trigonal Cu2AuIn2 (space group P3m1, No. 156) by WC -> D(E) averaged from about 0.2 eV below to about 0.2 eV above E_F 0.257 states/eV per atom
Nb2BP (space group P63/mmc) by HSE06 -> calculated E_g 0.00 eV
rhombohedral BaTa2As2O11 (space group R-3m, No. 166) by MS0 -> mean atomic volume 15.7 Å³ per atom
hexagonal TiCoSi (space group P-62m, No. 189), +2.4% [11-20] uniaxial strain, lateral dimensions fixed by rev-vdW-DF2 -> calculated E_g 0.00 eV
Cd5SSe4 (space group R3m) by PET-OMAD-S (machine-learned potential) -> bulk modulus B 53 GPa
rhombohedral Bi (space group R-3m), -1.6% biaxial strain in the (11-20) plane by HSE12 -> minimum optical phonon frequency ω_min at the Γ point (imaginary modes negative) 94.89 cm⁻¹
hexagonal HfTiNi6 (space group P-6m2, No. 187) by PBEsol (remark: without LO-TO splitting) -> highest Γ-point phonon frequency 279 cm⁻¹
trigonal In4As3Sb (space group P3m1, No. 156) by SG4 -> formation energy -0.08 eV per atom